First-principles data

C3MoNbTa (I4mm, no. 107) | SevenNet-l3i5 (machine-learned potential) | V/N 11.1 Å³ per atom
Au2Pb (Fd-3m, no. 227), ε_biax = +1.6% in the (001) plane | r2SCAN | average nearest-neighbour interatomic distance 2.992 Å | minimum distance from Pb to its nearest neighbors 3.294 Å | maximum first-shell Pb–neighbour separation r_max 3.500 Å
GaZn (P4/mmm), on the lattice of AgZn | PET-MAD-S 1.6 (machine-learned potential) (remark: without LO-TO splitting) | highest-frequency Γ mode without LO–TO splitting 144 cm^-1
Mn2OSe (R-3m, no. 166) | SevenNet-l3i5 (machine-learned potential) | V/N 15.0 Å³ per atom